Computed values

Formula & Space group & System & Theory & Remark & Result \\
\hline
tetragonal TiWCr$_{2}$N$_{2}$(110) slab & P4mm & 8.3 Å slab & r2SCAN meta-GGA & - & mean distance to the nearest neighbour 2.001 Å; distance between the film's outermost nuclei 6.740 Å; shortest distance between two atoms 1.934 Å \\
Zr4N5 & C2/m & (001) surface, 6.8 Å film & r2SCAN meta-GGA & - & mean distance to the nearest neighbour 2.103 Å; distance between the film's outermost nuclei 5.005 Å; shortest distance between two atoms 2.049 Å \\
rhombohedral Sc$_{3}$O(10$\bar{1}$0) slab & R$\bar{3}$c & 8.1 Å slab & r2SCAN meta-GGA & - & mean distance to the nearest neighbour 2.146 Å; distance between the film's outermost nuclei 6.800 Å; shortest distance between two atoms 2.021 Å \\
cubic MnRhNiGa(110) slab & F$\bar{4}$3m & 6.2 Å slab & r2SCAN meta-GGA & - & mean distance to the nearest neighbour 2.498 Å; distance between the film's outermost nuclei 4.416 Å; shortest distance between two atoms 2.408 Å \\
LaAg2Si2 & I4/mmm & (100) surface, 4.3 Å film & r2SCAN meta-GGA & - & mean distance to the nearest neighbour 2.580 Å; distance between the film's outermost nuclei 2.145 Å; shortest distance between two atoms 2.362 Å \\
ZrPd$_{2}$In & - & slab model of the (110) surface, around 7 angstroms thick, outermost indium swapped out for lead & DFT (PBEsol) & - & mean distance to the nearest neighbour 2.756 Å; height between the outermost atoms 5.265 Å; distance from a replaced site to the nearest atom of the rest of the film 2.961 Å \\
tetragonal Cd$_{2}$SPo(110) slab & I$\bar{4}$2d & 6.7 Å slab & HSE06 hybrid DFT & - & mean distance to the nearest neighbour 2.590 Å; distance between the film's outermost nuclei 5.305 Å; shortest distance between two atoms 2.479 Å \\
monoclinic YMoN$_{3}$(110) slab & P2$_{1}$/m & 11.9 Å slab & HSE06 hybrid DFT & - & mean distance to the nearest neighbour 1.916 Å; distance between the film's outermost nuclei 10.68 Å; shortest distance between two atoms 1.715 Å \\
trigonal Cd$_{3}$HgTe$_{4}$(11$\bar{2}$0) slab & P3m1 & 6.9 Å slab & HSE06 hybrid DFT & - & mean distance to the nearest neighbour 2.781 Å; distance between the film's outermost nuclei 4.983 Å; shortest distance between two atoms 2.751 Å \\
hexagonal FeNiGe(10$\bar{1}$0) slab & - & 10.4 Å slab & r2SCAN meta-GGA & not the ground state & mean distance to the nearest neighbour 2.390 Å; distance between the film's outermost nuclei 9.423 Å; shortest distance between two atoms 2.262 Å \\
ZrTiCu & - & slab model of the (110) surface, around 9 angstroms thick, outermost copper swapped out for gold & DFT (PBEsol) & - & mean distance to the nearest neighbour 2.701 Å; height between the outermost atoms 6.680 Å; distance from a replaced site to the nearest atom of the rest of the film 2.633 Å \\
D022 NbAl3 & I4/mmm & (100) surface, 9.6 Å film & r2SCAN meta-GGA & - & mean distance to the nearest neighbour 2.690 Å; distance between the film's outermost nuclei 7.681 Å; shortest distance between two atoms 2.657 Å \\
BaSrPtO3 & C2/m & (100) surface, 6.5 Å film & HSE06 hybrid DFT & - & mean distance to the nearest neighbour 2.238 Å; distance between the film's outermost nuclei 4.114 Å; shortest distance between two atoms 2.015 Å \\
orthorhombic Ag$_{3}$PTe$_{4}$(100) slab & Pmn2$_{1}$ & 4.3 Å slab & HSE06 hybrid DFT & - & mean distance to the nearest neighbour 2.528 Å; distance between the film's outermost nuclei 4.139 Å; shortest distance between two atoms 2.409 Å \\
tetragonal Y$_{5}$RhAu$_{4}$(110) slab & P4/mmm & 5.0 Å slab & r2SCAN meta-GGA & - & mean distance to the nearest neighbour 2.836 Å; distance between the film's outermost nuclei 2.623 Å; shortest distance between two atoms 2.706 Å \\
monoclinic Pt$_{2}$Ag(100) slab & P2$_{1}$/m & 8.1 Å slab & r2SCAN meta-GGA & - & mean distance to the nearest neighbour 2.728 Å; distance between the film's outermost nuclei 6.250 Å; shortest distance between two atoms 2.688 Å \\